Within r2SCAN+D3(BJ), Bi substituting for Zr (BiZr) in ZrS3 in #11 (site fraction 1/8) is found to have a total magnetic moment per cell of 0.999 μB and a largest atomic spin magnetic moment of 0.137 μB.
Within BLYP, Ba3FeN3 in P63/m is found to have a density of states N(E) averaged over approximately E_F ± 0.4 eV of 0.296 states/eV per atom and a largest atomic spin magnetic moment of 1.466 μB.